Simulation summary

Crystal	Symmetry	Case	Functional	Remark	Result
bare, unpassivated amorphous Al2O3	-	C atom (bonded to 3 H and O) of intact adsorbed MeOH, areal coverage of 0.90 per square nanometer	PBEsol ΔSCF on r2SCAN+rVV10 geometries	not checked against measurements; one small patch, and a learned potential made the glass; at best metastable, as a reacted form is lower	C 1s binding energy shift relative to C bonded to 3 H and O in gas-phase methanol 0.94 eV
orthorhombic HfO2	Pca21	complex of a Ta atom occupying a Hf lattice site and a Sc atom occupying a Hf lattice site (Ta(Hf)–Sc(Hf)), charge +1, spin 1/2, about C1 symmetry, nucleus: Sc with 7 O at 2.10 to 2.30 Å, part of the defect, 2.15 Å from the atom with the most spin	HSE	the electron may be partly the host's own	Voronoi spin population of the atom -0.011 electrons; atomic s spin population ρ_s (PAW sphere) -0.002 electrons; p-orbital spin population in the atom's PAW sphere -0.002 electrons; d contribution to the site's PAW-sphere spin magnetisation -0.011 electrons
Sb_5/SiO2(101) (α-cristobalite, 2.4 OSiMe3 nm⁻², 2.4 OH nm⁻²)	-	no reaction with the surface	GGA-PBEsol	the same calculation in r2SCAN+rVV10 missed its lab check; may include a change of the surface itself; an atom lies within the surface; the flat form isn't level	heaped or upright minus flat-lying energy difference -1.19 eV
near-interface oxygen vacancy in the a-Al2O3/ZnO(11-20) stack	-	2.3 Å into the ZnO from interface 1, at a site bonded to 4 Zn, Fermi level at the VBM of ZnO, against O2 molecules	HISS	one site in one model; not checked against measurements	ΔH_f (q = +2) -1.20 eV; ΔH_f (q = +1) 1.90 eV; ΔH_f (q = 0) 4.51 eV
Ga-Zn-O in the amorphous phase (Ga:Zn at. ratio 5:1)	-	O atom (bonded to 2 Ga and 1 Zn; 3.91 Å from the defect) at interstitial H (charge -1; as H on metal; nearest metals Zn at 1.7 Å, Ga at 1.7 Å, Zn at 2.8 Å, Ga at 3.1 Å and Ga at 3.1 Å)	r²SCAN	not checked against measurements; a learned potential made the glass; usually not the lowest form at this charge; without the cell's charged background, about 0.2 eV higher per unit of positive charge; with the core hole its sign may differ	O 1s binding energy shift in the initial-state approximation, relative to the O mean in the pristine film -0.04 eV; O 1s BE shift (initial state only, same atom, defective minus pristine) 0.01 eV
the reaction Ru(CH3C(CH2)CHC(CH2)CH2)(dmpd)* → Ru(dmpd)* + CH3C(CH2)CHC(CH2)CH2* on Ru(10-15)	-	dmpd: 2,4-dimethylpentadienyl	optB88-vdW//rev-vdW-DF2	the same calculation in rev-vdW-DF2 missed its lab check; only an estimate, as no saddle converged	activation energy from the adsorbed reactant 0.64 eV
amorphous indium gallium zinc oxide with an atomic ratio of In:Ga:Zn = 2:3:1	-	O atom (bonded to 3 In and 1 Zn; 3.14 Å from the defect) at an O vacancy (charge +2; the missing O was bonded to 4 In; nearest metals In at 2.2 Å, In at 2.4 Å, In at 2.6 Å, Ga at 2.7 Å and In at 2.8 Å)	r²SCAN	such values missed their lab check; a learned potential made the glass	¹⁷O quadrupole coupling C_Q (eQV_zz/h) -1.80 MHz; quadrupole asymmetry parameter η 0.59
diamond cubic Si	-	complex of an interstitial Na atom and a substitutional Au atom (Na(i)–Au(Si)), charge -1, spin 1/2, about C1 symmetry, nucleus: Si with 4 Si at 2.35 to 2.36 Å, 5.89 Å from the atom with the most spin	HSE	the isotropic part lacks core polarization	²⁹Si A-tensor principal component of least magnitude -17.9 MHz; middle principal silicon-29 HFC value by magnitude -19.1 MHz; largest-magnitude principal value of the ²⁹Si hyperfine tensor -29.6 MHz
In-Zn-O in the amorphous phase (In:Zn at. ratio 2:1)	-	O atom (bonded to 2 In and 1 Zn; to 3 In and 1 Zn without the defect; 3.92 Å from the defect) at interstitial H (charge +1; as a hydroxyl; nearest metals Zn at 2.3 Å, Zn at 2.4 Å, In at 2.7 Å, Zn at 2.9 Å and In at 2.9 Å)	r²SCAN	not checked against measurements; a learned potential made the glass; without the cell's charged background, about 0.2 eV higher per unit of positive charge; with the core hole its sign may differ	O 1s binding energy shift in the initial-state approximation, relative to the O mean in the pristine film 0.31 eV; O 1s BE shift (initial state only, same atom, defective minus pristine) 0.01 eV
the gas-phase dissociation NbPhF4⁻ → NbF4⁻ + Ph	-	-	ωB97M-V//ωB97X-D3(BJ)	not checked against measurements	energy of dissociation at 0 K 3.07 eV
splitting of surface-bound CH3CH(CH3)OH into surface-bound CH3C(CH3)OH and one hydrogen adatom on rhodium (111) precovered with methylcyclopentadienyl at an areal density of 1.9 nm⁻²	-	simulation cell of 1.57 nm² in the surface plane	harmonic transition-state theory on r2SCAN+rVV10//rev-vdW-DF2	the same calculation in rev-vdW-DF2 missed its lab check on clean surfaces' barriers; the slab's lower magnetic state isn't used; may be too fast, as any rise to the separated fragments isn't counted	log10 of the forward rate constant in s⁻¹ at 200 °C 6.1; log10 of the forward rate constant in s⁻¹ at 300 °C 7.3; log10 of the forward rate constant in s⁻¹ at 400 °C 8.2
reaction Ni(dmap)2* → Ni(dmap)* + dmap* on Ni/Si-terminated NiSi(111) precovered with 3.9 CH3 per nm²	-	1.54 nm² cell, dmap: 1-dimethylamino-2-propoxide	RPBE//rev-vdW-DF2	the barrier may be far too high, as the path may not begin at the reactant's lowest pose; the saddle has no imaginary mode on a rigid slab; the layer rearranges into a higher form than its reference, and a lower one may exist; DFT didn't follow the whole path	apparent activation barrier, referenced to the gas-phase reactant 2.10 eV
intermediate of H3PO4-mediated Ti-N bond scission in Ti(OH)3-NH2 (cluster model of the surface oxide on Ti nitride) in water	-	3 further explicit waters, etchant at 1 mol/L, a path on which the metal first binds the new group; at this point: with the bond whole and a new group other than water on the metal	ωB97M-V/SMD//B3LYP-D4	-	Ti–N(leaving group) Wiberg bond index 0.35; net atomic charge of the titanium centre from intrinsic atomic orbitals 1.49 e; IAO-derived partial atomic charge on the N being displaced -0.79 e
4H-SiC	-	complex of a Mg atom occupying a Si lattice site and a Mg atom occupying a Si lattice site (Mg(Si)–Mg(Si)), 4H polytype, charge +1, spin 5/2, on the hexagonal site of Si and the quasi-cubic site of Si, about Cs symmetry, nucleus: C with 2 Si at 1.81 to 1.82 Å and 2 Mg at 2.06 to 2.08 Å, with the most spin	HSE	-	A(¹³C) principal value (smallest in magnitude) 0.00 MHz; principal ¹³C hyperfine coupling constant of intermediate magnitude -3.89 MHz; ¹³C hyperfine tensor eigenvalue with the largest absolute value 28.1 MHz; core spin-polarisation contribution to the ¹³C Fermi contact term -14.6 MHz
rhombohedral ZnInGaO4	R3m	Gd atom occupying an In lattice site (Gd(In)), ordered cell, neutral defect	GGA-PBEsol	its small supercell probably lowers the symmetry	radial distance R of the 3 nearest O atoms from Gd 2.26 Å; Gd–O bond-stretching stiffness for each of the 3 O atoms closest to Gd 5.0 eV/Å²; distance from Gd to each of its 4th through 6th closest O neighbors 2.31 Å; bond-stretching force constant k between Gd and its 4th through 6th closest O atoms 3.2 eV/Å²
SiCl2F* dissociation to SiClF* + Cl* on the CoSi2(110) surface exposing both Co and Si	-	-	harmonic transition-state theory on optB88-vdW//rev-vdW-DF2	the same calculation in rev-vdW-DF2 missed its lab check on barriers	log10 of the forward rate constant in s⁻¹ at 200 °C 10.7; log10 of the forward rate constant in s⁻¹ at 300 °C 11.0; log10 of the forward rate constant in s⁻¹ at 400 °C 11.2; lg(k_rev/s⁻¹) at 300 °C, site-normalised, unit coverages 11.6
monoclinic (P21/c) ZrO2 with V on 3.12% of the cation sites and N on 1.56% of the anion sites	-	stress-free, one quasi-random Zr31VO63N cell	HSE06 on r2SCAN+rVV10 geometries	not checked against measurements	HOMO energy relative to the polar Pca2_1 phase, anion-aligned -0.10 eV; CBO with respect to the polar Pca21 phase, aligned at the anions 0.02 eV
adsorbed SiH3SiH2 on Mo(321) with preadsorbed Si at 5.4 atoms/nm²	-	simulation cell of 1.11 nm² in the surface plane	r2SCAN+rVV10//rev-vdW-DF2	the same calculation in rev-vdW-DF2 missed its lab check on clean surfaces; a bond is so stretched that an adsorbate may be little more than its pieces; an adsorbate has partly split; an adsorbed state may be short-lived; the clean surface was searched harder than the layer	change in adsorbate binding energy from the clean surface (positive = weakened, negative = strengthened) 0.66 eV
Hf-site Si in amorphous Hf41Si11N48	-	avg. over sites	PBEsol on r2SCAN geometries	not checked against measurements; a learned potential made the glass; some hops don't start from their lowest state; sites were chosen for an easy hop of the host's atom	vacancy-mediated migration barrier into an adjacent Hf vacancy 0.66 eV
clean C54 TiSi2(001) surface	-	surface Ti atom (bonded to 8 Si, and to Cl of the adsorbate; 0.1 Å above the adsorbate-free surface's top heavy atom; one of 4 alike) beside reacted GeCl4 (split into Ge (on Si) and 4 × Cl (on Ti)), areal coverage of 0.64 per square nanometer	r2SCAN ΔSCF on r2SCAN+rVV10 geometries	its lab check passed, but had no case like this; the thin slab distorts; the surface is metastable, as it has a lower form; other products may be lower	Ti 2p3/2 core-level shift with respect to the substrate line 0.89 eV; initial-state term of ΔE_B(Ti 2p3/2) relative to the substrate line 1.11 eV; final-state relaxation term in BE(Ti 2p3/2) − BE(substrate Ti 2p3/2) -0.22 eV
HfZrO4	Pc	Cr on Hf's site, net spin 2 μB at charge 0 and 3 μB at charge -1	HISS	such values missed their lab check	emission FWHM at 0 K for electron capture in charge state 0 0.66 eV
amorphous In-Zn oxide (In:Zn = 1:2)	-	O atom (of a hydroxyl; neighbours In at 2.15 Å (which has 6 O), In at 2.16 Å (5 O); H at 1.005 Å; 1.01 Å from the defect) at interstitial H (charge +1; as a hydroxyl; nearest metals Zn at 2.2 Å, In at 2.5 Å, In at 2.7 Å, Zn at 2.8 Å and Zn at 2.9 Å), 1 eV broadening, energy scale calibrated to ZnO's measured peak	r2SCAN with a full core hole	not checked against measurements; a learned potential made the glass	O K-edge XANES peak height (absolute cross section, peak 1 of 3) 0.72 Mb; maximum cross-section σ_max of O K-edge absorption peak 2 of 3 1.40 Mb; O K-edge XANES intensity at the top of peak 3 of 3 (as a cross section) 0.36 Mb
La2O3(0001) (hexagonal, hydroxylated, 10.0 OH/nm²)	-	surface O atom (bonded to H and 3 La, and to Zr of the adsorbate; donating an H bond to N; 0.1 Å below the adsorbate-free surface's top heavy atom) beside the adsorbed product of the step O-H* + Zr(NMe2)4 → O-Zr(NMe2)3* + HNMe2, areal coverage of 0.83 per square nanometer	r2SCAN+rVV10	one of several forms of this termination; the surface is metastable, as it has a lower form; the product may have lower forms	d(O–H) 0.97 Å; O-La bond length (min) 2.71 Å; longest O–La bond length 3.01 Å; distance from surface O to the bonded Zr atom of the adsorbate 2.46 Å; H···N hydrogen-bond length (as donor) 2.30 Å
polar Pca2_1 Hf0.5Zr0.5O2(001) slab between the (110) faces of two tungsten electrodes shorted together	-	8 cation planes thick, ordered alloy, bcc W strained to fit the film, abrupt single-domain model, polarization relative to cubic fluorite, Ta replacing the metal in the top electrode's first plane, P pointing toward the top interface	r2SCAN+rVV10	not checked against measurements	out-of-plane electric field E_z inside the film (negative if antiparallel to P) -0.5 MV/cm
aqueous-phase conversion of [Fe(H2O)6]³⁺ to [Fe(C6H12NO4)(H2O)2]²⁺ by uptake of C6H12NO4⁻ and loss of 4 H2O	-	ligand, in any protonation state: bicinate	ωB97M-V/C-PCM//B3LYP-D4 with no outer waters	the same calculation in ωB97M-V/SMD missed its lab check	log10 of the association constant at 25 °C 33.8
amorphous Na2Si2O5	-	one H2O molecule, at one cell's lowest site, centred 2.28 Å from the nearest atom of the undisturbed glass, closest contact H to O 1.58 Å	PBE0-D3(BJ) on r2SCAN+rVV10 geometries	not checked against measurements; a learned potential made the glass; bonds of the glass change; for the intact gas, which may also react with the glass	dissolution energy (referenced to the free gas, negative if favorable) -1.14 eV
AlH(CH3)2* → Al(CH3)2* + H* on Al/Ni-terminated NiAl(110) with 2.4 acac per nm²	-	1.64 nm² cell, acac: acetylacetonate	r2SCAN+rVV10//rev-vdW-DF2	this method puts whole depositions too far uphill; an adsorbed state may be short-lived; the layer rearranges into a lower form than its reference	ΔE of reaction with adsorbates at infinite separation -0.61 eV
H at a subsurface interstitial site of the Al-terminated γ-phase TiAl(110) surface	-	indices of the four-atom cell, the most weakly bound atom of an adsorbed layer of 10.2 H atoms/nm² (7 per cell), with the others left on the surface, most stable site up to 2.15 Å deep	rev-vdW-DF2	-	height h of H above the top atoms of the bare surface -2.75 Å; H–Ti nearest-neighbour distance 1.97 Å; H–Al nearest-neighbour distance 2.07 Å; distance d_H–H to the nearest neighbouring H of the overlayer 2.73 Å; partial charge on H from Bader analysis -0.89 e